First-principles data

Task: estimate the DFT (r2SCAN) result for Na on Zn's site in wurtzite ZnO (space group P63mc).
Answer: Bader charge of the Na atom in charge state -1 0.85 e

Task: estimate the r2SCAN+rVV10 result for substitutional Na on the Cd site in wurtzite CdS.
Answer: Bader charge of the Na atom in charge state +1 0.84 e and Bader charge of the Na atom in charge state -1 0.84 e

Q: What does r2SCAN+rVV10 give for substitutional Na on the Mo site in 2H-MoSe2 (space group P63/mmc) (remark: this charge state isn't settled)?
A: The Bader charge of the Na atom in charge state -3 is 0.80 e.

Q: What does DFT (r2SCAN) give for interstitial Na in cubic Sc2O3 (space group Ia-3)?
A: The Bader charge of the Na atom in charge state +1 is 0.82 e and the Bader charge of the Na atom in charge state 0 is 0.82 e.